Formula & Symmetry & System & Functional & Remark & Result \\
\hline
GaN capped with SiO2 on its polar surfaces & - & O atom (bonded to 1 Si at 1.56 Å and 1 Ga at 1.78 Å with an angle of 143°; 5.1 Å from the defect's centre; 1.7 Å into the amorphous SiO2 from the interface at the N face (000-1) of GaN) at interstitial H (charge -1; 3.7 Å into the amorphous SiO2 from the interface at the N face (000-1) of GaN) in a stack & HSE06 ΔSCF & atoms' shifts narrowly missed their lab check; one small model of the interface & O 1s core-level shift with respect to the mean binding energy in the interior of a-SiO2 without the defect -1.77 eV \\
OH-terminated m-ZrO2(-111) (4.5 bridging OH nm⁻²) & - & O atom (bonded to C, and to Zr of the surface; accepting an H bond from O) of intact adsorbed HCOOH, coverage 0.75 per nm² & r2SCAN ΔSCF on r2SCAN+rVV10 geometries & not checked against measurements; at best metastable, as a reacted form is lower; a bond of the surface opens & O 1s core-electron binding energy shift (ΔCEBE) relative to O bound to C in an isolated HCOOH molecule -3.16 eV; initial-state O 1s chemical shift referenced to C-bonded O in the free HCOOH molecule -0.81 eV; O 1s core-level shift minus its initial-state part, relative to O bonded to C in gas-phase HCOOH -2.35 eV \\
α-cristobalite SiO2(101) with 4.9 single silanols per nm² & - & O atom (in a molecule with no bond to the surface; bonded to H and S; donating an H bond to O) of intact adsorbed MeSO3H, coverage 0.61 per nm² & PBEsol ΔSCF on r2SCAN+rVV10 geometries & not checked against measurements & core-level O 1s binding-energy shift (relative to O bonded to H and S in gaseous MeSO3H) -1.14 eV \\
InGaZnO4 & P2/m, No. 10 & tin-on-gallium substitution (Sn_Ga), Ga and Zn ordered in rows, charge +1, atom: O with 1 Ga at 1.91 Å, 1 Sn at 1.99 Å and 2 Zn at 2.01 to 2.39 Å, 2.0 Å from the defect & HSE06 ΔSCF on r2SCAN geometries & such values missed their lab check & O 1s XPS chemical shift vs. the equivalent site in the defect-free crystal 0.78 eV; ΔE_B(O 1s) relative to the perfect-crystal O site average 1.05 eV \\
a-InGaZnO (In:Ga:Zn = 2:2:1) & - & O atom (neighbours Ga at 1.94 Å (which has 5 O), In at 2.05 Å (4 O), In at 2.17 Å (6 O), In at 2.34 Å (6 O)), defect-free, quenched sample 7 & HSE06 ΔSCF on r2SCAN geometries & not checked against measurements; a learned potential made the glass & O 1s XPS binding energy shift vs. the mean over O atoms in the defect-free film 0.49 eV \\
monoclinic HfO2 & - & tin–fluorine complex (Sn_Hf–F_i), charge -3, atom: O with 3 Hf at 1.99 to 2.89 Å, 1 Sn at 2.32 Å, 1 F at 2.39 Å and 1 O at 2.40 Å, 2.3 Å from the defect & r2SCAN ΔSCF & such values missed their lab check & O 1s XPS chemical shift vs. the equivalent site in the defect-free crystal -1.45 eV; ΔE_B(O 1s) relative to the perfect-crystal O site average -1.69 eV; initial-state contribution to the O 1s core-level shift relative to the same site in the perfect crystal -1.20 eV; core-hole screening component of the oxygen 1s XPS chemical shift vs. the same crystallographic site in the defect-free crystal -0.25 eV \\
corundum (Al2O3) & - & missing oxygen atom (v_O), charge -2, atom: O with 3 Al at 1.74 to 1.83 Å, 2.9 Å from the defect & HSE06 ΔSCF on r2SCAN geometries & such values missed their lab check & O 1s core-level binding energy shift from the defect-free crystal -2.20 eV \\
TiN(001)/amorphous HfO2/TiN(001) with an excess of 5.2 O atoms nm⁻² & - & O atom (bonded to 2 Ti at 1.85 to 2.08 Å and 1 Hf at 2.06 Å; 2.4 Å from the defect's centre; 1.5 Å outside the electrode's outer plane) at interstitial F (2.5 Å into the amorphous HfO2 from the electrode's outer plane) in a stack & LAK ΔSCF on r2SCAN geometries & atoms' shifts narrowly missed their lab check; one small model of the interface; the stack has a lower, rebuilt form; includes a wider rearrangement of the stack; atoms move off their sites & O 1s chemical shift relative to the same atom in the absence of the defect -0.81 eV \\